Calculated properties

orthorhombic Ni₃Cr₃Ca₂SrP₆ (space group F222), at a pressure of 3 GPa by r2SCAN meta-GGA => lattice constant a 5.360 Å, lattice constant b 10.96 Å, lattice constant c 16.08 Å, density 4.822 g/cm³, mean distance to the nearest neighbour 2.398 Å, shortest distance from Sr to its first shell of neighbours 3.113 Å
W2S3Se (space group Cm) by r2SCAN+D3(BJ) => hole mass (harmonic mean over directions) 0.693 m_e